Within r2SCAN, Pca2₁ ZrO₂ with 6.25% Nd on cation sites, compensated by vacancies on 1.56% of O sites (epitaxially strained to the (111) plane of the polar phase at 0% biaxial strain, in its own lowest-energy orientation, single Zr₃₀Nd₂O₆₃ SQS) (remark: not checked against measurements) is found to have a total energy difference with respect to the Pca2_1 ferroelectric film of 0.0 meV per formula unit.
t-HfO₂:Er (P42/nmc) with 6.25% Er on the cation sublattice and 1.56% charge-compensating V_O on the O sublattice (epitaxially strained to the (111) plane of the polar phase at 0% biaxial strain, in its own lowest-energy orientation, single Hf₃₀Er₂O₆₃ SQS) was studied in r2SCAN+rVV10 (remark: this method missed its lab check; the tetragonal cell is distorted, and is tetragonal only on average), where its total energy difference with respect to the Pca2_1 ferroelectric film equals 39.9 meV per formula unit.